Calculated properties

crystal; space group; case; method; remark; result
orthorhombic In2Al3P2Sb3; Imm2; -; r2SCAN; -; "orientationally averaged effective hole mass (harmonic average) 0.193 m0; energy relative to the composition-weighted average of In5P2Sb3 and Al5P2Sb3 in their Imm2 forms -5.338 meV/atom"
Sn2S3Se; Cm; sheet, 2 layers; r2SCAN; -; orientationally averaged effective hole mass (harmonic average) 0.470 m0
trigonal Al2Mg2S2Se3; P-3m1; -; rVV10; -; "orientationally averaged effective hole mass (harmonic average) 0.531 m0; Voigt–Reuss–Hill shear modulus 21.98 GPa; VRH-averaged elastic modulus E 56.01 GPa; C11 97.74 GPa; C12 33.30 GPa"
monoclinic CrCuBaTeS2; P2_1/m; -; HSE06; doubtful; orientationally averaged effective hole mass (harmonic average) 0.918 m0
rhombohedral SnCdO3; R3c; -; PBEsol; -; "orientationally averaged effective hole mass (harmonic average) 2.068 m0; Voigt–Reuss–Hill shear modulus 72.11 GPa; VRH-averaged elastic modulus E 188.6 GPa; C11 297.4 GPa; C12 144.4 GPa; C13 109.6 GPa"
tetragonal V4K3CsN8; P-4m2; -; PBEsol; doubtful; orientationally averaged effective hole mass (harmonic average) 0.258 m0
monoclinic Ga4Se3S; C2/m; -; rVV10; -; "orientationally averaged effective hole mass (harmonic average) 0.177 m0; Voigt–Reuss–Hill shear modulus 17.54 GPa; VRH-averaged elastic modulus E 44.49 GPa; νH 0.268"
rhombohedral YHBrI; R3m; -; rev-vdW-DF2; -; orientationally averaged effective hole mass (harmonic average) 0.913 m0
monoclinic Zn8HgCdSe6Te4; C2; -; r2SCAN; -; "orientationally averaged effective hole mass (harmonic average) 0.244 m0; energy relative to the composition-weighted average of CdZn4Se3Te2 and HgZn4Se3Te2 in their Imm2 forms -0.150 meV/atom"
CsKZnSn; Ama2; -; LDA; -; orientationally averaged effective hole mass (harmonic average) 1.287 m0
orthorhombic W2S2TeSe; Imm2; -; r2SCAN+D3(BJ); -; "orientationally averaged effective hole mass (harmonic average) 1.297 m0; energy relative to the composition-weighted average of WSSe and WSTe in their P-6m2 forms -1.404 meV/atom"
trigonal GaGeO3; P-31m; -; LDA; -; orientationally averaged effective hole mass (harmonic average) 0.874 m0